First-principles data

Within DFT-HSE06, the (0001) facet of hexagonal IrZn2Ge [P63/mmc, No. 194] (slab thickness = 12.3 Å) is found to have a theoretical bandgap of 0.00 eV.
Within DFT (LDA), the (10-10) facet of hexagonal Mg3ZnAl3Ge2 [P-62m, No. 189] (slab thickness = 5.8 Å) is found to have a density of states N(E) averaged over approximately EF ± 0.2 eV of 0.546 states/eV per atom.